We ran DFT-r2SCAN on As-site-doped InAs (F-43m) with 2.8×10²⁰ S atoms per cm³ (1.56% of that sublattice) (regular array of uncharged dopant atoms, r2SCAN+rVV10-optimized cell of the undoped host, spin-orbit effects omitted) (remark: the same calculation in HSE06 missed its lab check) and found that its Moss–Burstein shift from rigid-band filling of the pure host to the same electron concentration is 1.291 eV, its optical mass for the same number of electrons added to the frozen bands of the undoped host is 0.233 m0 and its unscreened free-carrier plasma energy from rigid filling of the undoped host's conduction bands to the same electron concentration is 1.28 eV.
When an O atom (bonded to 2 In and 1 Zn; 3.60 Å from the defect) at interstitial H (charge +1; as a hydroxyl; nearest metals In at 2.8 Å, In at 2.8 Å, Ga at 2.8 Å, In at 2.9 Å and Ga at 2.9 Å) in low-density a-InGaZnO4 model with ρ = 4.75 g·cm⁻³ is calculated with LAK on r2SCAN geometries (remark: such values missed their lab check; a learned potential made the glass), the oxygen-17 quadrupolar coupling C_Q is 4.68 MHz.
We ran r2SCAN with semicore states on a Ga atom (bonded to 4 O at 1.82 to 1.91 Å) in amorphous In-Ga-Zn-O (In:Ga:Zn = 5:1:3) (pristine structure from quench run 4) (remark: such values missed their lab check; a learned potential made the glass) and found that its C_Q(⁷¹Ga) is 16.0 MHz.
When an O atom (neighbours Zn at 1.98 Å (which has 4 O), In at 2.11 Å (5 O), Zn at 2.12 Å (5 O), In at 2.27 Å (6 O)) in amorphous In-Ga-Zn-O (In:Ga:Zn = 2:2:1) (pristine structure from quench run 4) is calculated with DFT-r2SCAN (remark: not checked against measurements; a learned potential made the glass), the initial-state O 1s core-level shift (CLS) from the mean O binding energy in the defect-free film is -0.51 eV.
We ran transition-state theory on CCSD(T)//PBE0-D3(BJ) on the gas-phase reaction MoCp2H2 + H2 → MoCpH3 + CpH (remark: not checked against measurements; the saddle lies below the separated products; a ground state's spin is unsure; the products need a change of spin; oxidative addition wasn't searched) and found that its log10 k_eff (s⁻¹) per molecule at 100 Pa co-reactant pressure and 200 °C is -26.2, its log10 k_eff (s⁻¹) per molecule at 100 Pa co-reactant pressure and 300 °C is -19.6 and its log10 k_eff (s⁻¹) per molecule at 100 Pa co-reactant pressure and 400 °C is -14.9.
We ran PBE0-D3(BJ)//ωB97X-D3(BJ) on the gas-phase dissociative ionization e⁻ + Ga(MeCp)Me → GaMe⁺ + MeCp + 2 e⁻ (remark: not checked against measurements) and found that its E_th (thermochemical, 0 K) is 8.94 eV.
When a Hf atom (bonded to 7 O at 2.05 to 2.37 Å; 5.8 Å into the amorphous HfO2 from the interface) in a stack of amorphous HfO2 on an amorphous In3GaZn2O8 substrate is calculated with r2SCAN ΔSCF on HSE06 geometries (remark: atoms' shifts narrowly missed their lab check; one small model of the interface; the frozen core made Hf's shifts 21% too large in test molecules), the ΔBE(Hf 4f) vs. the amorphous HfO2 interior mean is 0.17 eV.
When a Zn atom (bonded to 4 O at 1.85 to 2.05 Å) in amorphous In-Ga-Zn-O (In:Ga:Zn = 1:2:1) (pristine structure from quench run 4) is calculated with DFT-r2SCAN (remark: such values missed their lab check; a learned potential made the glass; the sign means little, as η is near 1), the C_Q(⁶⁷Zn) is 22.9 MHz and the EFG tensor asymmetry is 0.96.